DFT results

Cu3Pd2O5 (P42/m) / r²SCAN / volume 11.4 Å³/atom
cesium zirconium chloride Cs<sub>3</sub>Zr<sub>2</sub>Cl<sub>9</sub> (R-3, No. 148) / r²SCAN+rVV10 / calculated band gap 0.23 eV